Calculated properties

We ran GGA-PBEsol on manganese silicide (Mn3Si) (space group Pm-3n) and found that its mass per unit volume is 7.548 g/cm^3, its average distance from each atom to its closest neighbor is 2.262 Å, its a is 4.395 Å and its average of the 14 shortest interatomic distances from the Mn site is 2.554 Å. Measurements on Mn3Si (cubic, Fm-3m) find a density of 6.6 g/cm³. When cesium beryllium bromide (CsBeBr3) (space group Cmc2_1) is calculated with r²SCAN, the ΔEf is -1.68 eV per atom. When the Au-Cu compound Au2Cu3 (space group I4/mmm) (pressurized to 3 GPa) is calculated with GGA-PBEsol, the atomic volume is 13.4 Å³/atom. When In8NP7 (space group P-4m2) is calculated with GFN1-xTB (tight binding), the incompressibility is 67 GPa. When V3Mo3Pd2 (space group R32) is calculated with PET-OMat-S (machine-learned potential) (remark: without LO-TO splitting), the highest phonon wavenumber at q = 0 (without LO–TO splitting) is 256 cm-1. We ran GGA-PBEsol on Ta2HfMoP4 (space group P3m1) (remark: without LO-TO splitting) and found that its highest phonon wavenumber at q = 0 (without LO–TO splitting) is 415 cm-1. We ran HSE on ordered GeS0.2Se0.6Te0.2 (space group R3m) and found that its calculated minimum vertical band gap is 0.941 eV. We ran GGA-PBEsol on Ag2TaAsO6 (space group P-1) and found that its static dielectric constant ε0 is 14.1. We ran r²SCAN on lead rhenium fluoride (PbReF6) (space group R-3) (remark: doubtful: it relaxed to a cell whose proportions differ from the given one's by over 8%; without LO-TO splitting) and found that its highest phonon wavenumber at q = 0 (without LO–TO splitting) is 616 cm-1. When Sc3BiAs4O16 (space group P2) is calculated with HSE, the atomic volume is 11.3 Å³/atom. We ran MS-PBEl on CaPbTe2 (space group P4/mmm) and found that its calculated minimum vertical band gap is 1.028 eV. We ran RS-DDH on sodium zinc chloride (NaZnCl3) (space group Cmc2_1) and found that its calculated minimum vertical band gap is 7.196 eV. We ran PET-OMat-S (machine-learned potential) on magnesium lanthanum platinum phosphide (MgLaPt2P2) (space group P-3m1) and found that its atomic volume is 19.0 Å³/atom. When RbNbS2 (space group P-6m2) is calculated with MACE-MPA-0+D3(BJ) (machine-learned potential), the VRH shear modulus G is 47.56 GPa, the VRH Young's modulus is 121.5 GPa, the C11 is 167.3 GPa, the C12 is 74.02 GPa, the C13 is 41.74 GPa and the C33 is 169.1 GPa. We ran HSE on B2NP (space group Pmn2_1) and found that its calculated band gap Eg is 1.35 eV. We ran SevenNet-l3i5 (machine-learned potential) on ordered Hf0.5Ti0.5MoN (space group Pm) and found that its lowest zone-centre optic mode frequency (negative when imaginary) is 97.32 cm-1.